Computed values

1. La2RhN3 (space group Immm): r2SCAN+rVV10 formation energy per atom -1.2 eV per atom
2. ordered Cs0.2Rb0.6Na0.2H (space group R3m): r2SCAN+rVV10 formation energy per atom -0.2 eV per atom
3. KAlTiO4 (space group Pc), no spin: r2SCAN formation energy per atom -3.0 eV per atom
4. Ta6BeSn2 (space group P-62m): r2SCAN formation energy per atom -0.1 eV per atom
5. TiFe3 (space group Pm-3m): r2SCAN formation energy per atom 0.0 eV per atom
6. Pb2PoSe (space group Fd-3m): r2SCAN+rVV10 formation energy per atom -0.5 eV per atom
7. Y3GaBr3 (space group Pm-3m): r2SCAN+rVV10 formation energy per atom -1.5 eV per atom
8. NiP (space group Pbca): r2SCAN+rVV10 formation energy per atom -0.5 eV per atom